Simulation summary

| crystal | functional | distance between the Ta and N atoms of the reacting bond in the first reactant [Å] | Ta–N Mayer bond order in the first reactant (reacting bond) | Hirshfeld charge of Ta in the first reactant [e] | internuclear distance of the reacting H–I bond in the second reactant [Å] | second-reactant Mayer bond order for the H–I bond that undergoes reaction |
|---|---|---|---|---|---|---|
| the gas-phase protolysis Ta((CH3)3CN)(N(CH3)2)3 + HI → Ta((CH3)3CN)(N(CH3)2)2I + HN(CH3)2 | ωB97X-D3(BJ) | 2.00 | 1.06 | 0.67 | 1.61 | 0.99 |